Calculated properties

## Si: the Si(001) surface with 3 O and 3 H added, structure ca87d4
PBEsol results
energy from the start: -3.06 eV

## defect complex in monoclinic HfO2 obtained by removing 1 Hf and introducing 1 Ti and 2 H (structure 121563)
DFT (r2SCAN) results
energy from the start: -2.39 eV